DFT results

- α-cristobalite SiO2(101) slab with 4.9 single Si–OH groups per square nanometer of surface, reaction O-Ga(NMe2)2* + NH3 → O-Ga(NH2)(NMe2)* + HNMe2 (co-reactant's ligand exchange; following O-H* + Ga(NMe2)3 → O-Ga(NMe2)2* + HNMe2; the grafted Ga is bonded to one O and one OH of the surface), 1.63 nm² supercell: r2SCAN+rVV10 (remark: this method missed its lab check on barriers; a barrierless path may exist; a higher saddle may lie on the way; the saddle covers only a later part of the step) forward barrier from the adsorbed state 0.12 eV, transition-state energy relative to the separated reactants -0.73 eV